GGA-PBEsol run on ordered PbTe0.5Se0.5 (Pmc21, No. 26) finished: lattice constant a = 4.438 Å, lattice constant b = 4.439 Å, lattice constant c = 12.70 Å, density = 8.242 g/cm³, mean distance to the nearest neighbour = 3.030 Å, shortest distance between two atoms = 2.949 Å